Computed values

WP2 (space group Cmc21), r2SCAN structure, axes a < c < b; LAK; G/A (ballistic) across (111) 0.186 ×10¹⁵ S/m²
HfO2 on GaAs(001) with Ga termination, As atom (bonded to 4 Ga at 2.45 to 2.46 Å; 7.6 Å into the GaAs from the interface) in a stack; HSE06 (remark: one small model of the interface); IAO-derived net atomic charge q(As) in the ground state -0.08 e
Ni (space group Fm-3m, no. 225), C interstitial at the 1/2⟨110⟩ edge dislocation, b = 1/2⟨110⟩, ξ ∥ ⟨112⟩, (111) glide plane, defect repeated periodically every 8.7 Å along the line; RPBE; bulk value of the shortest C bond length 1.86 Å; Löwdin charge of C in the bulk -0.98 e; Hirshfeld magnetic moment of C in the bulk 0.02 Bohr magnetons
amorphous Si3N4 with surface densities of 4.3 NH2 and 4.3 NH per nm², reaction [C2H2N3]* + HfCl4 → Cl* + [C2H2N3]HfCl3 at a full inhibitor layer of 1,2,4-triazole (bound by triazole + NH2* → C2H2N3* + NH3; 3.4 per nm²), less one molecule per cell,, 1.16 nm² surface unit cell; rev-vdW-DF2//r²SCAN+rVV10 (remark: not checked against measurements; from a constrained structure, not a true saddle; its edge-sharing tetrahedra may be unusually reactive; one patch of a glass that a learned potential made; the slab has a lower form); transition-state energy relative to the separated reactants 0.41 eV; reaction barrier from the adsorbed state 2.20 eV
a-InGaZnO4 (cooling rate 270 K/ps), O atom (bonded to 2 In and 2 Zn; 3.28 Å from the defect) at interstitial H (charge +1; as a hydroxyl; nearest metals Ga at 2.4 Å, Zn at 2.5 Å, Zn at 2.6 Å, In at 2.9 Å and Zn at 2.9 Å); LAK on r²SCAN geometries (remark: such values missed their lab check; a learned potential made the glass; includes a lasting rearrangement of the glass); ¹⁷O quadrupolar coupling constant C_Q -1.48 MHz
AlV2C (space group P63/mmc, no. 194), H bound to the V vacancy; r²SCAN+rVV10 on rescaled r²SCAN geometries (remark: not checked against measurements); base-10 logarithm of the number of vacancies per host atom needed to bind half of the hydrogen atoms at 100 °C -8.9; base-10 logarithm of the number of vacancies per host atom needed to bind half of the hydrogen atoms at 400 °C -5.2; base-10 logarithm of the number of vacancies per host atom needed to bind half of the hydrogen atoms at 800 °C -3.5
neutral Ca atom interacting with a neutral In atom in vacuum, lowest electronic state found, unrestricted calculation; scalar-relativistic ωB97M-V (remark: unlike r2SCAN's); net number of unpaired electrons at 1.2 Å 1; net number of unpaired electrons at 1.5 Å 1; net number of unpaired electrons at 2.6 Å 1
Pt(111) with 3.7 Cl/nm² on the terrace, etch step *PtCl3 + *Cl → PtCl4(g) (the Pt is an adatom, and takes Cl from the terrace), surface unit cell of 1.07 nm²; RPBE//r²SCAN+rVV10 (remark: not checked against measurements; a higher saddle may lie on the way; its electronic state is in doubt); barrier height 0.48 eV; barrier for the reverse step, starting from the adsorbed products 0.18 eV
hcp Ru(0001) substrate with a thin melt-and-quench SiC coating, 43×10¹⁸ atoms/m² layer, arithmetic mean of 2 samples, lateral supercell area 101 Å²; r²SCAN (remark: not checked against measurements; a learned potential made the layer); k∥-conserving fraction of electron reflection 0.43; R_inter (fraction of electrons reflected into another band) 0.46
amorphous In-Ga-Zn oxide (In:Ga:Zn = 2:3:1), In atom (bonded to 5 O; 3.90 Å from the defect) at an O vacancy holding one H (charge -1; as H on metal; the missing O was bonded to 1 In and 2 Ga; nearest metals Ga at 1.8 Å, Ga at 1.8 Å, In at 2.1 Å, Ga at 3.6 Å and Ga at 3.6 Å); LAK on r²SCAN geometries (remark: such values missed their lab check, which had only other elements; a learned potential made the glass; it may ionize in a larger cell; metals trap two of the electrons, and in HSE06 such forms are almost never as stable as charge +1); QCC C_Q for In-115 -142 MHz
interstitial Y in amorphous Ta36Si14N50, largest interstitial voids as initial sites, relaxed, arithmetic mean over sites; r²SCAN (remark: a learned potential made the glass); Bader charge of Y at rest 1.96 e; volume enclosed by the zero-flux surfaces around Y at its equilibrium site 13.0 Å3; on-site magnetic moment of yttrium in its relaxed configuration 0.0 Bohr magnetons; separation of the yttrium atom from its closest neighbor in the relaxed state 2.19 Å
an O vacancy with added H near the interface of amorphous HfO2 on amorphous InGaZn4O7, 1.8 Å into the amorphous InGaZn4O7 from interface 1; r²SCAN (remark: one site in one model; shallow levels aren't counted; the passivant doesn't stay bonded at the defect); stable charge state q for any EF in the a-InGaZn4O7 gap 3 e
vacancy-compensated Gd-doped Pca2₁ ZrO2, Gd on 12.5% of cation sites and vacancies on 3.12% of O sites, cell and ions relaxed to zero stress, single Zr28Gd4O62 SQS cell, single-domain state, 1 along the long axis, 3 along P measured from the fluorite phase; r²SCAN+rVV10 (remark: a more distorted form of the stress-free polar phase is lower); e33 (clamped-ion) 0.54 C/m2; internal-strain contribution to the piezoelectric constant e33 -1.65 C/m2; clamped-ion elastic modulus C33 411 GPa
W/o-Hf0.5Zr0.5O2/W stack in short circuit ((001)-oriented Pca2_1 film, (110)-oriented metal), 8-cation-layer ordered-alloy film, bcc-W electrodes strained to the film lattice, monodomain, sharp interfaces, P relative to cubic fluorite, top interface with 1/2 extra O per terminal cation; RPBE on r²SCAN+rVV10 geometries (remark: not checked against measurements); ferroelectric modulation of the two-interface mean electron barrier (P↑ minus P↓) -0.29 eV; ΔE (Pup state minus P_down state) 0.03 J m-2
gas-phase negative ion formation via e⁻ + WF2 → WF + F⁻; r²SCAN-D4//ωB97X-D3(BJ) (remark: not checked against measurements; a ground state's spin is unsure); thermodynamic threshold (T = 0 K) 2.74 eV
the gas-phase dissociative electron attachment e⁻ + FeBr(CO)2 → Fe(CO)2⁻ + Br; PBE0-D3(BJ)//ωB97X-D3(BJ) (remark: not checked against measurements; a ground state's spin is unsure); thermodynamic threshold (T = 0 K) 2.67 eV
oxygen-deficient antipolar Pbca Hf0.5Zr0.5O2 with cation fractions of 12.5% La and 6.25% Ce compensated by vacancies at 3.12% of the oxygen positions, fully relaxed, single Hf13Zr13La4Ce2O62 SQS; r²SCAN+rVV10 (remark: not checked against measurements; the antipolar phase is strongly distorted); smallest pseudocubic lattice constant 5.151 Å; intermediate pseudo-cubic cell parameter 5.178 Å; maximum pseudocubic lattice parameter 5.271 Å
rutile MgF2 (space group P42/mnm), interstitial C; HSE06 (remark: the guest may have taken a host atom's site); nearest-neighbour C–Mg distance, charge state -3 2.08 Å
Si28B24N54C8H10 model of amorphous SiBCN with 8 at.% hydrogen, reaction Si-C + H2 → Si-H + H-C of one molecule with one Si-C bond, min. found across such bonds; PBE0-D3(BJ) on r²SCAN+rVV10 geometries (remark: the same calculation in r2SCAN+rVV10 missed its lab check on reaction energies; the glass is a bond-switching model; this glass's gap and easiest reactions may be those of defects; the attacked bond doesn't fully break); energy change on reaction, starting from the free gas and the gas-free glass (negative when favoured) -2.18 eV
Al at the Σ13 (510)[001] symmetric tilt grain boundary in fcc Cu, solute swapped for a Cu atom 2.2 Å from the plane of the boundary, one per 0.98 nm² of boundary area; r²SCAN (remark: this method missed its lab check); segregation energy ΔE_seg from a bulk Cu substitutional site (negative if bound) -0.01 eV
(2,4-dimethylpentadienyl)(ethylcyclopentadienyl)ruthenium adsorbed on amorphous SiO2 with 2.1 OSiMe3 and 2.1 OH per nm², molecularly adsorbed at 0.69 per nm²; r²SCAN+rVV10 (remark: not checked against measurements; distant slab atoms move, so it may depend on the cell's size; one small patch, and a learned potential made the glass; the surface is metastable, as it has a lower form); E_ads (negative for stable adsorption) -0.86 eV
Si-I, V_Si-Al_Si pair, charge 0, spin 1/2, about C2h symmetry, nucleus: Si with 4 Si at 2.36 to 2.39 Å, 4.0 Å from the atom with the most spin, mean of 2 alike; r²SCAN on HSE06 geometries (remark: sensitive to the k-mesh); spin density integrated over the atom's Voronoi cell 0.013 electrons
the gas-phase reaction GeH3Cl → GeH2 + HCl; ωB97M-V//PBE0-D3(BJ) (remark: not checked against measurements); 298 K reaction enthalpy 206.4 kJ mol⁻¹; G(products) − G(reactants) at 298 K and 1 bar 164 kJ mol⁻¹; G(products) − G(reactants) at 500 K and 1 bar 134 kJ mol⁻¹; G(products) − G(reactants) at 700 K and 1 bar 106 kJ mol⁻¹
gas-phase reaction AlH3(NEtMe2) + H2O → AlH2(OH)(NEtMe2) + H2; PBE0-D3(BJ); modulus of the imaginary harmonic frequency of the transition structure 1085 cm-1; breaking O-H bond length in the transition state 1.249 Å; breaking Al-H bond length in the transition state 1.882 Å; transition-state H-H bond length (bond being formed) 1.008 Å; internuclear distance of the partially formed Al-O bond in the activated complex 1.914 Å
pristine Ru(0001), C atom (in CH3AlCl; bonded to 3 H and Al) of reacted AlMeCl2 (split into CH3AlCl (on Ru) and Cl (on Ru)), θ = 0.99 nm⁻²; r²SCAN ΔSCF on r²SCAN+rVV10 geometries (remark: its lab check passed, but had no case like this; other products may be lower); EB(C 1s) (EF = 0, calibrated to one experimental line) 282.95 eV
unsupported (210) nanosheet of 5 cation layers taken from cubic rock-salt MgO (Fm-3m), clean slab; r²SCAN+rVV10 (remark: not checked against measurements); effective coordination number (ECN) in cation layer 1 from the surface, top and bottom averaged 3.8; effective coordination number (ECN) in cation layer 2 from the surface, top and bottom averaged 4.9; effective coordination number (ECN) in cation layer 3 from the surface, top and bottom averaged 5.9
amorphous In-Zn mixed oxide with a molar In-to-Zn ratio of 1:2, Zn atom (neighbours O at 1.93, 1.99 and 2.02 Å; nearest metal In at 2.80 Å; 1.91 Å from the defect) at an O vacancy (charge +1; the missing O was bonded to 4 Zn; nearest metals Zn at 1.9 Å, Zn at 1.9 Å, Zn at 2.0 Å, Zn at 2.4 Å and Zn at 3.4 Å); LAK on r²SCAN geometries (remark: not checked against measurements; a learned potential made the glass; it may ionize in a larger cell; the isotropic part lacks core polarization; this form is never the stable one in HSE06); a_iso(⁶⁷Zn) 99.0 MHz; smallest-magnitude principal value of the ⁶⁷Zn hyperfine tensor 93.0 MHz; principal ⁶⁷Zn hyperfine coupling constant of intermediate magnitude 95.0 MHz; ⁶⁷Zn hyperfine principal value (largest in magnitude) 109 MHz
the gas-phase dissociative electron attachment e⁻ + Te(vinyl) → Te⁻ + C2H3; PBE0-D3(BJ)//ωB97X-D3(BJ) (remark: not checked against measurements); thermodynamic threshold (T = 0 K) 0.78 eV
Si on Ta's site in amorphous Ta50Si20N30, mean over sites; r²SCAN (remark: not checked against measurements; a learned potential made the glass); ΔE_sub, reference: bulk Si, bulk Ta 1.66 eV
(2×1)-reconstructed Ge(100) surface with each dimer atom capped by a single H, band of the twist of CH2 bonded to C and N (3 modes per cell) at the reacting site after the step Ge-H* + Hf(NEtMe)4 → Ge-Hf(NEtMe)3* + HNEtMe, 1.3 nm² supercell; rev-vdW-DF2 (remark: not checked against measurements; the product may have lower forms); surface-normal component of the infrared intensity per cell 1.4 km/mol
zinc blende SiGe, F_i, ordered alloy, total magnetic moment 0 μB for q = +1 and 1 μB for q = 0; HSE06 (remark: the same atoms are lower as another defect; one charge is never the lowest (negative U); such energies were too low in their lab check); vertical absorption energy for exciting an electron from the defect at charge 0 to the conduction band 0.57 eV; vertical transition energy for radiative hole capture, initial charge state 0 0.52 eV
Zn diffusion along the Σ7(321)[-111] STGB in fcc Al; GGA-PBEsol (remark: the same calculation in r2SCAN missed its lab check); segregation energy referenced to the solute's lowest-energy site in bulk Al (negative values favor segregation) -0.23 eV